First-principles data

DFT (PBEsol) gives LiTaO2 (space group P63/mmc) a mean electron effective mass of 1.39 electron masses. HSE06+D3 predicts that S (space group P3221) (+4.5% biaxial strain in the (11-20) plane, other dimensions held) (remark: doubtful) has a mean electron effective mass of 0.78 electron masses. OFR2 gives CsHgGaF6 (cesium mercury gallium fluoride) (space group P312) a mean electron effective mass of 0.74 electron masses. hybrid DFT (HSE06) gives Mg2PbZnS4 (magnesium lead zinc sulfide) (space group P3m1) (on the lattice of Mg2HgZnS4) a mean electron effective mass of 0.63 electron masses. TASK predicts that KScHfTiO6 (space group F-43m) has a mean electron effective mass of 0.88 electron masses. DFT (r2SCAN) predicts that Pb2TiO3F2 (space group P4/nmm) has a mean electron effective mass of 0.92 electron masses. DFT (r2SCAN) gives Pb5SnS3Te3 (space group P3m1) (remark: doubtful) a mean electron effective mass of 0.29 electron masses. DFT (r2SCAN) predicts that VS2H (space group R3m) has a mean electron effective mass of 0.96 electron masses.